{"compound": "CeRh2As2", "space_group": "P4/nmm", "method": "r²SCAN", "cell volume per atom [Å3/atom]": 18.2}
{"compound": "Rh(SH)S", "space_group": "R3m", "method": "r2SCAN+rVV10", "cell volume per atom [Å3/atom]": 16.1}
{"compound": "C12H12AgCuN3O7", "space_group": "P-1", "method": "r2SCAN+rVV10", "Js [T]": 0.032}
{"compound": "ICl3", "space_group": "P-1", "method": "r2SCAN+rVV10", "shear modulus [GPa]": 7.4, "elastic modulus [GPa]": 18.6, "Poisson coefficient": 0.25, "ρ_calc [g/cm³]": 3.28, "bulk modulus (K) [GPa]": 11.8, "elastic anisotropy index Aᵁ": 1.9, "experiment": "density 3.2 g/cm³ (triclinic, 298 K)"}
{"compound": "BaPt3Ga5", "space_group": "Cmcm", "method": "r²SCAN", "unscreened plasma energy of the conduction electrons [eV]": 4.35, "minimum unscreened ħω_p over polarizations [eV]": 2.54, "lowest plasmon energy [eV]": 12.90, "−Re(ε)/Im(ε) at a wavelength of 633 nm": 0.56, "absorptance averaged over the solar spectrum in the opaque limit [%]": 37, "VLT (10 nm film) [%]": 36}
{"compound": "BaGa4Ge3", "space_group": "P4/mmm", "method": "r²SCAN", "ε′(633 nm)": -7.5, "imaginary relative permittivity (2nk) at 633 nm": 19}
{"compound": "Cr2Rh8Pt", "space_group": "C2/m", "method": "r²SCAN", "free-carrier plasma frequency [eV]": 3.69, "root-mean-square Fermi velocity [×10⁵ m/s]": 2.68, "product of electrical resistivity ρ and carrier mean free path λ [×10⁻¹⁶ Ω m²]": 10.6, "smallest principal plasma frequency [eV]": 3.42, "max. plasma freq. [eV]": 4.02, "ρλ along the most favorable axis [×10⁻¹⁶ Ω m²]": 8.87}
{"compound": "Ca2Pd3AgAs4", "space_group": "P-4m2", "method": "r²SCAN", "Vzz(Ca) [×10²¹ V/m²]": 0.62, "quadrupole asymmetry parameter for calcium": 0.39, "Ca NQCC (absolute value) [MHz]": 0.615, "highest ν_NQR(Ca) [MHz]": 0.130, "Vzz(Ag) [×10²¹ V/m²]": 0.38, "quadrupole asymmetry parameter for silver": 0.00}
{"compound": "RbCuInF6", "space_group": "Imma", "method": "r2SCAN+U", "Vzz(Rb) [×10²¹ V/m²]": -1.00, "quadrupole asymmetry parameter for rubidium": 0.95, "Rb NQCC (absolute value) [MHz]": 3.21, "highest ν_NQR(Rb) [MHz]": 1.83, "Vzz(Cu) [×10²¹ V/m²]": 28.5, "quadrupole asymmetry parameter for copper": 0.01}
{"compound": "Rb3KPd2As2", "space_group": "Pm", "method": "r2SCAN+rVV10", "worst-axis ρ0λ [×10⁻¹⁶ Ω m²]": 860, "spin polarisation of the current [%]": -19}
{"compound": "CsFe2SnBr8", "space_group": "P1", "method": "r2SCAN+U+rVV10 shifted to the HSE06 gap", "refractive index at 26° from [001] at a wavelength of 589 nm": 2.14, "index of refraction at 52° to the a-axis for a wavelength of 589 nm": 2.21, "n (λ = 589 nm, E at 31° to b)": 2.37}
{"compound": "LaCu6In6", "space_group": "Immm", "method": "r²SCAN", "CIE L*": 85, "a* value": -2, "b* (CIELAB color)": 7, "C* (CIELAB color)": 7}